Simulation summary

formula, space group, functional, ΔEf [eV/atom]
CrRh5, P-62m, r2SCAN, 0.0
ZrPdAg, P63/mmc, PBEsol, -0.4